First-principles data

compound, case, theory, remark, shortest O–Cu interatomic distance [Å], net atomic charge of the O solute from Bader analysis [e], Voronoi volume of the O solute [Å3]
O interstitial at the asymmetric Σ75 (3 -4 0)/(2 -11 10) grain boundary in fcc Cu (misorientation 52.2°), "site no. 13 of 96 in order of increasing energy from a machine-learning potential, 1.04 solutes per nm²", r²SCAN, may depend on the cell's size, 1.96, -1.12, 9.3